First-principles data

Fe-Ga compound Fe3Ga2 in #12, (001) face by RPBE → RPBE ΔE_ads(*O) -0.01 eV
niobium rhodium boride Nb3Rh2B4 in #71, (010) face by RPBE → RPBE ΔE_ads(*O) 0.08 eV, CO adsorption energy using the revised PBE functional of Hammer, Hansen and Nørskov -1.49 eV, RPBE adsorption energy of O relative to that of CO 1.57 eV
platinum aluminum tin germanide Pt8AlSnGe6 in #6, (011) face by RPBE → RPBE ΔE_ads(*O) 0.94 eV, CO adsorption energy using the revised PBE functional of Hammer, Hansen and Nørskov -0.63 eV, RPBE adsorption energy of O relative to that of CO 1.57 eV
W14Os3Ir15 in P1, (001) surface by RPBE → RPBE ΔE_ads(*O) -1.04 eV, RPBE ΔE_ads(*N) -1.05 eV, RPBE adsorption energy difference E_ads(N) − E_ads(O) -0.01 eV
(001)-oriented HfSiAs surface in #129, slab: large by RPBE → RPBE ΔE_ads(*O) 0.26 eV, OH adsorption energy using the revised PBE functional of Hammer, Hansen and Nørskov 0.33 eV, RPBE adsorption energy of O relative to that of OH -0.07 eV
Ag2BiCu4O8 in I4/mmm, (101) surface, slab: large by RPBE → RPBE ΔE_ads(*O) 2.82 eV, OOH adsorption energy using the revised PBE functional of Hammer, Hansen and Nørskov 4.10 eV, RPBE adsorption energy of O relative to that of OOH -1.28 eV
michenerite (BiPdTe), (100) face by RPBE → RPBE ΔE_ads(*O) 1.32 eV, OH adsorption energy using the revised PBE functional of Hammer, Hansen and Nørskov 0.60 eV, RPBE adsorption energy of O relative to that of OH 0.72 eV
ytterbium nickel rhodium arsenide YbNiRhAs2 in #129, (112) face by RPBE → RPBE ΔE_ads(*O) 0.63 eV, CO adsorption energy using the revised PBE functional of Hammer, Hansen and Nørskov -1.33 eV, RPBE adsorption energy of O relative to that of CO 1.96 eV
sodium bismuth copper oxide Na2BiCu4O8 in #72, (101) face, slab: large by RPBE (remark: relaxed again to an a axis 7% longer than its try's) → RPBE ΔE_ads(*O) 2.92 eV, OOH adsorption energy using the revised PBE functional of Hammer, Hansen and Nørskov 3.95 eV, RPBE adsorption energy of O relative to that of OOH -1.03 eV
RhPt2 in P-3m1, (0001) surface, slab: large by RPBE → RPBE ΔE_ads(*O) 1.71 eV, OH adsorption energy using the revised PBE functional of Hammer, Hansen and Nørskov 1.05 eV, RPBE adsorption energy of O relative to that of OH 0.66 eV
calcium magnesium rhodium phosphide CaMg3Rh7P6 in #166, (40-41) face by RPBE → RPBE ΔE_ads(*O) -0.19 eV, CO adsorption energy using the revised PBE functional of Hammer, Hansen and Nørskov -1.12 eV, RPBE adsorption energy of O relative to that of CO 0.93 eV
ullmannite-type PdSbS in P213, (100) surface by RPBE → RPBE ΔE_ads(*O) 1.67 eV, CO adsorption energy using the revised PBE functional of Hammer, Hansen and Nørskov -0.11 eV, RPBE adsorption energy of O relative to that of CO 1.78 eV